DFT results

formula; space group; theory; result
ordered CsIn₀.₅Al₀.₅F₃; Fm3̄m, cubic; HSE06; "calculated lowest direct bandgap 5.79 eV; crystallographic density Dx 4.60 g/cm^3; signed distance to the hull of all other phases (positive above) 45 meV/atom"
Cs₂SnO₂; P1̄, triclinic; HSE06; calculated lowest direct bandgap 2.30 eV